First-principles data

β-Ga2O3 (C2/m), Fe on Ga's site next to Zn on Ga's site, charge +2, spin 3, on the Ga site with 4 O at a mean 1.84 Å and the Ga site with 6 O at a mean 2.00 Å, about C1 symmetry, nucleus: O with 3 Ga at 1.87 to 2.04 Å, 5.77 Å from the atom with the most spin | r²SCAN on HSE06 geometries (remark: the ground state is unsure) | Voronoi atomic spin population ρ 0.305 electrons
3C-silicon carbide (F-43m), Cr atom occupying a Si lattice site (CrSi), 3C polytype, charge 0, spin 1, about Td symmetry, nucleus: C with 4 Si at 1.89 Å, 3.62 Å from the atom with the most spin, mean of 12 alike | r²SCAN on HSE06 geometries | Voronoi atomic spin population ρ 0.000 electrons